tantalum segregated at the Cu(111)∥Ti(0001) coincidence interface, most stable solute site, one solute atom every 0.66 nm², 4:3 match of surface cells, rotated 30°, Ti strained -0.6% and -0.6% in-plane | DFT-r2SCAN (remark: an idealized interface, with no sites tried inside the Ti) | closest Ta-Cu separation at the solute atom: 2.55 angstrom | closest Ta-Ti separation at the solute atom: 2.60 angstrom | m_Hirshfeld of the Ta solute: 0.00 Bohr magnetons | Voronoi cell volume of the Ta solute: 13.7 Å³